{"compound": "Sr(OH)Cl·H2O", "space_group": "Cm", "method": "r²SCAN", "ΔHf [eV/atom]": -1.77}
{"compound": "BaGaMnO5Sr", "space_group": "Cm", "method": "r²SCAN+U+rVV10", "magnetic moment per atom [μ_B/atom]": 0.00}
{"compound": "LiCuMgS2", "space_group": "P-3m1", "method": "r²SCANh", "cell volume per atom [A^3/atom]": 15.5}
{"compound": "MgO6Ti2Zn", "space_group": "R-3", "method": "r²SCAN", "theoretical energy gap [eV]": 3.49}
{"compound": "BBeLiN2", "space_group": "P3m1", "method": "r²SCAN", "density ρ [g cm⁻³]": 2.72, "energy relative to competing phases [meV atom⁻¹]": 162, "cohesive energy of the solid [eV/atom]": 5.22}
{"compound": "Cl6NiRb2", "space_group": "P-3m1", "method": "r²SCAN+rVV10", "magnetic moment per atom [μ_B/atom]": 0.00}
{"compound": "HSSm", "space_group": "P63/mmc", "method": "r²SCAN", "remark": "4f moments left out", "magnetic moment per atom [μ_B/atom]": 0.00}
{"compound": "CmHfTa3C5", "space_group": "P63mc", "method": "r²SCAN", "shear modulus G [GPa]": 191.8, "Young's modulus [GPa]": 462}